Computed values

Compound	Case	Method	Remark	Formation energy [eV/atom]
Ga8 S4 Se1 Te3	two-dimensional structure	vdW-DF	doubtful: it includes the strain energy of another functional's geometry	-0.4